Computed values

Formula  Symmetry  Functional  Bare intraband plasma frequency ħω_p [eV]  Minimum unscreened ħω_p over polarizations [eV]  Lowest volume plasmon energy Ep [eV]  Localised surface plasmon Q factor (−ε1/ε2) for 633 nm light  Solar-weighted absorptance of an optically thick sample [%]  Visible light transmittance of a 10 nm film [%]
Nb5Rh6Ti  Immm  r²SCAN  3.04  2.43  10.28  0.03  38  18
Nb2TaW  P2/m  r²SCAN  7.51  7.08  10.35  0.06  33  21
Li2Tl  Cmcm  r²SCAN  5.66  4.68  10.38  0.55  37  35
BaGa2Mg6  P4/mmm  r²SCAN  5.11  4.89  10.87  0.57  29  20